DFT results

When monoclinic AlIn3SnO8 (#8) is calculated with r2SCAN0 (remark: doubtful: it includes the strain energy of another functional's geometry), the energy of mixing from In4SnO8 and Al4SnO8 in the C2/m structure is 4.073 meV/atom.